Simulation summary

crystal, symmetry, case, method, remark, result
CdAg3, P-6m2, -, DFT (PBEsol), doubtful, Fermi velocity averaged over the Fermi surface 11.63 10⁵ m/s
TaNbPd2, "P4/mmm, No. 123", -, DFT-LDA, doubtful, Fermi velocity averaged over the Fermi surface 4.913 10⁵ m/s
Mg2PdAg, "P4/mmm, No. 123", -, DFT (PBEsol), doubtful, Fermi velocity averaged over the Fermi surface 9.081 10⁵ m/s
TaWNbRu, "F-43m, No. 216", -, AM05, doubtful, Fermi velocity averaged over the Fermi surface 3.097 10⁵ m/s
HfGaAl2, P4/mmm, -, HSE06 hybrid DFT, doubtful, Fermi velocity averaged over the Fermi surface 7.710 10⁵ m/s
B19 TiNi, -, -, DFT-LDA, -, Fermi velocity averaged over the Fermi surface 2.658 10⁵ m/s
TiNb2Co, "Imm2, No. 44", on the lattice of TiMo2Co, r2SCAN meta-GGA, -, Fermi velocity averaged over the Fermi surface 2.590 10⁵ m/s
HfZn3, "P4/mmm, No. 123", -, HSEsol+SOC, doubtful, Fermi velocity averaged over the Fermi surface 7.851 10⁵ m/s
Ti3Cu, "P4/mmm, No. 123", -, DFT (PBEsol), doubtful, Fermi velocity averaged over the Fermi surface 2.163 10⁵ m/s
W2RuAg, "Cmmm, No. 65", -, rSCAN, doubtful, Fermi velocity averaged over the Fermi surface 4.761 10⁵ m/s
LaBr2, "R3m, No. 160", -, DFT-LDA, -, Fermi velocity averaged over the Fermi surface 1.081 10⁵ m/s
MgAg2Sn, P4/mmm, -, r2SCAN meta-GGA, doubtful, Fermi velocity averaged over the Fermi surface 10.55 10⁵ m/s
Ru2RhCo, P2/m, -, DFT-LDA, -, Fermi velocity averaged over the Fermi surface 4.570 10⁵ m/s
ZrAl2, "P6/mmm, No. 191", -, WC+SOC, doubtful, Fermi velocity averaged over the Fermi surface 6.177 10⁵ m/s
SrHfAu2, "P4/mmm, No. 123", on the lattice of SrHfPd2, DFT (PBEsol), doubtful, Fermi velocity averaged over the Fermi surface 3.827 10⁵ m/s
Mg2PtAg, "P4/mmm, No. 123", -, DFT-LDA, -, Fermi velocity averaged over the Fermi surface 8.862 10⁵ m/s
LaYCu2, "P4/mmm, No. 123", -, HSE06 hybrid DFT, doubtful, Fermi velocity averaged over the Fermi surface 5.709 10⁵ m/s
hcp Ni, P63/mmc, -, BEEF-vdW, doubtful, Fermi velocity averaged over the Fermi surface 1.877 10⁵ m/s
Ir3Rh, "Pm-3m, No. 221", -, N12, doubtful, Fermi velocity averaged over the Fermi surface 5.415 10⁵ m/s
Ca2CuB, "R3m, No. 160", -, DFT (PBEsol), doubtful, Fermi velocity averaged over the Fermi surface 3.123 10⁵ m/s; product of resistivity and electron mean free path along the c direction 35.01 10⁻¹⁶ Ω m²
Ru2PtNi, "Pmmm, No. 47", -, HSE06 hybrid DFT, -, Fermi velocity averaged over the Fermi surface 5.422 10⁵ m/s
NiAs-type ScTe, "P6_3/mmc, No. 194", -2% biaxial strain in the (11-20) plane, TPSS, doubtful, Fermi velocity averaged over the Fermi surface 2.894 10⁵ m/s
BaRh2Cd, "R-3m, No. 166", -, WC, doubtful, Fermi velocity averaged over the Fermi surface 2.195 10⁵ m/s
RhCu3, Pmm2, -, DFT (PBEsol), doubtful, Fermi velocity averaged over the Fermi surface 3.509 10⁵ m/s